DFT results

Ca2Mn2O2SeS (Cm); r2SCAN meta-GGA; rms displacement along one axis at 0 K (Ca): 0.051 Å; rms displacement along one axis at 0 K (Mn): 0.049 Å; rms displacement along one axis at 0 K (O): 0.059 Å; rms displacement along one axis at 0 K (Se): 0.044 Å; rms displacement along one axis at 0 K (S): 0.054 Å
ThNiSn (F-43m); r2SCAN meta-GGA; rms displacement along one axis at 0 K (Th): 0.029 Å; rms displacement along one axis at 0 K (Ni): 0.048 Å; rms displacement along one axis at 0 K (Sn): 0.035 Å